Computed values

* hexagonal RbScSe2O6 (P6_3mc): HSE06+D3 E_form -1.85 eV/atom